Simulation summary

LiGe2N3(110) surface [Cmc21, #36], 4.8 Å thick film / DFT (r2SCAN) / mean distance to the closest neighbouring atom: 1.818 Å / vertical distance between the film's topmost and bottommost nuclei: 3.591 Å / min. internuclear distance: 1.757 Å